tetragonal CdZn$_4$Se$_5$ (I$\bar{4}$m2), (100) slab, 8.1 Å film by DFT (PBEsol) -> ionization potential (IP) 5.61 eV
beta-Si3N4 (P63/m), (0001) surface, 7.3 Å film by PBE+D3(BJ) -> ionization potential (IP) 5.76 eV